DFT results

| Compound | System | Method | Electron conductivity mass m*<sub>c</sub> from the HSE06 band structure [m₀] |
|---|---|---|---|
| 2H-molybdenum disulphide | carriers: electrons | a thermal average over PBEsol's bands (fitted to HSE06's, with spin-orbit coupling) | 0.638 |